{"compound": "clean Ru(0001) surface", "system": "Cl atom (bonded to 3 Ru of the surface; one of 2 alike) of reacted SOCl2 (split into OS (on Ru) and 2 × Cl (on Ru)), 0.99 nm⁻² coverage", "method": "r2SCAN+rVV10", "remark": "other products may be lower", "min. Cl-Ru bond length (to surface) [Å]": 2.47, "longest Cl–Ru(surf) bond length [Å]": 2.48, "height h above the top non-H atom of the adsorbate-free slab [Å]": 1.9}